Simulation summary

the reaction Mo(NO)* → Mo* + NO* on Mo(110) / r²SCAN+rVV10//rev-vdW-DF2 (remark: this method puts whole depositions too far uphill; a ligand is bound by another atom than usual) / reaction energy (each species adsorbed separately) -0.04 eV
the reaction CO2* → CO* + O* on Al-terminated θ-CuAl2(001) / rev-vdW-DF2 (remark: not checked against measurements) / reaction energy (each species adsorbed separately) -0.73 eV
α-cristobalite SiO2(101) with 4.9 single silanols per nm², reaction O-SiPh(OMe)2* + H → O-SiPh(OMe)* + MeOH (ligand's removal by a hydrogen atom; following O-H* + SiPh(OMe)3 → O-SiPh(OMe)2* + MeOH; the grafted Si is bonded to one O of the surface), 1.63 nm² cell / r²SCAN+rVV10 (remark: not checked against measurements) / reaction energy (from the separated reactants to the separated products) 0.98 eV
reaction SiI* → I* + Si* on Mo/Si-terminated tetragonal MoSi2(110) / optB88-vdW//rev-vdW-DF2 (remark: not checked against measurements) / reaction energy (each species adsorbed separately) -0.40 eV
CCCC(ad) → 2 C2(ad) on RuSi(110) (CsCl type, Ru/Si-terminated) / rev-vdW-DF2 (remark: not checked against measurements; the surface itself rearranges) / reaction energy (each species adsorbed separately) 0.33 eV
ZrO2 (amorphous), reaction Zr-O + H2 → Zr-H + H-O of one molecule with one Zr-O bond, at one 2.16 Å bond picked for a low product, with the attacked Zr bonded to 6 O, and the leaving O to 3 Zr at angles of 101° and 102° to the bond / rev-vdW-DF2 on r²SCAN+rVV10 geometries (remark: the same calculation in r2SCAN+rVV10 missed its lab check on reaction energies; a learned potential made the glass; other bonds change too; the search is unsure in glasses with a metal; the attacked bond doesn't fully break; includes a lasting rearrangement of the glass) / reaction energy (from the free gas and the empty glass, negative if favourable) 0.50 eV
Al(CH3CH(CH2)CH3)3Cl* → Al(CH3CH(CH2)CH3)3* + Cl* on the Al-terminated Al3Ta(110) surface / RPBE//rev-vdW-DF2 (remark: this method puts whole depositions too far uphill) / reaction energy (each species adsorbed separately) 0.33 eV
amorphous SiOCN with 11% H (modelled as Si40O40N18C10H14), reaction Si-N + NH3 → Si-NH2 + H-N of one molecule with one Si-N bond, at one 1.77 Å bond picked as typical, with the attacked Si bonded to 1 O, 2 N and 1 C, and the leaving N to 3 Si at angles of 107° and 122° to the bond / PBE0-D3(BJ) on r²SCAN+rVV10 geometries (remark: the same calculation in r2SCAN+rVV10 missed its lab check on reaction energies; the glass is a bond-switching model; other bonds change too) / reaction energy (from the free gas and the empty glass, negative if favourable) 1.30 eV